crystal, symmetry, system, theory, remark, result
TiSiO4, F-43m, at 6 GPa, BLYP, doubtful, hole mass (harmonic mean over directions) 1.608 m_e
ordered WSe₁.₂₅Te₀.₇₅, "P3m1, No. 156", -, optB86b-vdW, -, hole mass (harmonic mean over directions) 1.152 m_e
AlInSrO₄, "R3m, No. 160", in the unit cell of CaInAlO₄, DFT-PBEsol, -, hole mass (harmonic mean over directions) 5.896 m_e
Al₃Ga₂ScN₆, "P3m1, No. 156", -, DFT-PBEsol, -, hole mass (harmonic mean over directions) 0.927 m_e
ordered MoS₁.₅Se₀.₅, "Pmm2, No. 25", -, PBE+D3(BJ), -, hole mass (harmonic mean over directions) 0.769 m_e
NbKSe₃, "R3m, No. 160", -, revPBE, doubtful: the gap is so narrow that the bands may be inverted, hole mass (harmonic mean over directions) 0.556 m_e
ordered Cs₀.₅Rb₀.₅Au, "P4/mmm, No. 123", -, DFT-PBE, -, hole mass (harmonic mean over directions) 0.214 m_e; shear modulus (Hill average) 6.71 GPa; Young's modulus (Hill average) 16.78 GPa; elastic constant C11 20.54 GPa; elastic constant C12 6.53 GPa
GaInCu₂O₄, "P3̄m1, No. 164", at a pressure of 3 GPa, DFT-PBE, doubtful, hole mass (harmonic mean over directions) 3.140 m_e
ZrO2, P42/nmc, -, DFT-PBEsol, doubtful, hole mass (harmonic mean over directions) 1.537 m_e
ordered Ge₀.₁Si₀.₉, "Cm, No. 8", at a pressure of 1.5 GPa, GFN1-xTB (tight binding), -, hole mass (harmonic mean over directions) 0.282 m_e
PbCaTe₂, "P4/mmm, No. 123", ε_biax = +0.8% in the (001) plane, TPSS, doubtful, hole mass (harmonic mean over directions) 0.188 m_e
MgSrOS, "R3m, No. 160", at a pressure of 4 GPa, DFT-PBEsol, -, hole mass (harmonic mean over directions) 0.606 m_e